Simulation summary

BEEF-vdW on rev-vdW-DF2 geometries gives an ordered monolayer of the alcohol C8H18O (R-OH → RO* + ½ H2, R = octyl) on bare Ni(111) (4.81 molecules per nm², 1 per cell) (remark: not checked against measurements) a reaction energy per molecule (from the uncoated surface and the gas, negative if favourable) of -0.74 eV and a work function of the uncoated surface of 5.27 eV.